Simulation summary

[TASK] an O vacancy with added 2 H near the interface of amorphous SiO2 on β-Ga2O3(-201), 1.0 Å into the β-Ga2O3 from interface 1 (remark: one site in one model; the passivant doesn't stay bonded at the defect; a nearby site is lower; a lower state of another sort isn't counted; includes a wider rearrangement of the stack; its depth differs with its charge; the same calculation in HSE06 missed its lab check): charge transition level (CTL) +4/+2 with the β-Ga₂O₃ VBM set to zero = 1.35 eV
[r2SCAN meta-GGA] O vacancy near the amorphous Al₂O₃/β-Ga₂O₃(2̄01) interface, 6.0 Å into the β-Ga2O3 from interface 1 (remark: one site in one model; a metastable level in HSE06; the same calculation in HSE06 missed its lab check): charge transition level (CTL) +2/+1 with the β-Ga₂O₃ VBM set to zero = 2.59 eV, charge transition level (CTL) +1/0 with the β-Ga₂O₃ VBM set to zero = 1.98 eV